Computed values

4H-SiC [P63mc], Se on C's site, 4H polytype, charge +1, spin 1/2, on the hexagonal site of C, about Cs symmetry, nucleus: C with 4 Si at 1.87 to 1.89 Å, 3.17 Å from the atom with the most spin; DD-PBE0 on HSE06 geometries (remark: rough, as it's sensitive to the k-mesh); isotropic HFCC for ¹³C 19.4 MHz; anisotropic ¹³C HFC A_aniso (A∥ = A_iso + 2A_aniso) 1.36 MHz
cubic C [Fd-3m], carbon-germanium pair (C_i–Ge_C), charge -1, spin 1/2, about Cs symmetry, nucleus: C with 4 C at 1.44 to 1.60 Å, 2.26 Å from the atom with the most spin, mean of 2 alike; r2SCAN on HSE06 geometries (remark: in a test radical the isotropic part was over 25% off the all-electron value); isotropic HFCC for ¹³C 34.9 MHz; anisotropic ¹³C HFC A_aniso (A∥ = A_iso + 2A_aniso) 3.49 MHz